{"compound": "Si: the Si(001) surface with 1 C, 1 Ge and 1 H added, structure 8a86c4", "method": "r2SCAN meta-GGA", "energy difference ΔE with respect to the starting configuration [eV]": -4.44}